Calculated properties

r2SCAN+rVV10 gives CdInSbTe (No. 160) a lattice thermal conductivity in its best direction at 300 K by the Boltzmann equation in r2SCAN of 5.42 W/(m K).